Calculated properties

Formula & Space group & Method & Work function φ [eV] \\
\hline
MoGeSb(1 1 0) & P4/nmm, tetragonal & DFT (PBEsol) & 4.60 \\
MgRh3B(1 1 1) & Pm-3m, cubic & r2SCAN+rVV10 & 5.03 \\
Cu2NiSiTe4(1 1 0) & I-42m, tetragonal & r2SCAN meta-GGA & 5.00 \\
PaTc3B2(11-20) & P6/mmm, hexagonal & r2SCAN meta-GGA & 3.88 \\